{"compound": "ScTe3", "space_group": "P21/m", "system": "(10-4) surface", "method": "vdW-DF-cx", "surface energy [J/m2]": 0.31}
{"compound": "trigonal Ca6Y2O9", "space_group": "No. 162", "system": "ion: Cu, by: interstitial, directions: 1", "method": "a search for hops corrected in HSE06 (with a learned potential, which alone relaxed some or all structures)", "migration barrier for interstitial Cu along the easiest path, by HSE06 [eV]": 3.49}
{"compound": "ZnBeS2", "space_group": "Pna21", "method": "r2SCAN", "remark": "no self-trapped carrier was found", "hole self-trapping energy [eV]": 0.00}
{"compound": "orthorhombic Co5Si3", "space_group": "No. 55", "method": "r2SCAN", "density [g/cm³]": 7.58, "energy above competing phases [meV/atom]": 6, "cohesive energy [eV/atom]": 5.04, "states at Fermi level [per eV per atom]": 0.35}
{"compound": "Mg6VMn3Fe5H30", "space_group": "P1", "method": "r2SCAN", "energy of formation [eV/atom]": -0.21}
{"compound": "In2Ga4SeS5", "space_group": "Cc", "method": "r²SCAN+rVV10", "volume [Å³/atom]": 23.7}
{"compound": "tetragonal Ru4Pt2Ga7(1 1 0) surface", "space_group": "No. 139", "method": "r2SCAN", "work function [eV]": 4.80}
{"compound": "orthorhombic InNb2MoO6(0 1 0) surface", "space_group": "No. 38", "method": "r2SCAN", "adsorption energy of whole H2 in r2SCAN [eV]": -0.23}
{"compound": "tetragonal LaCo2As2", "space_group": "No. 139", "method": "r2SCAN", "bulk modulus [GPa]": 100}
{"compound": "orthorhombic Zr3Ru2OsB3", "space_group": "No. 38", "method": "r2SCAN", "net moment [μB/atom]": 0.00}
{"compound": "tetragonal MgIn2SnN4", "space_group": "No. 82", "method": "r²SCAN+rVV10", "energy of formation [eV/atom]": -0.34}
{"compound": "NiPd3Au2Al3", "space_group": "I4mm", "method": "r2SCAN", "energy of formation [eV/atom]": -0.62}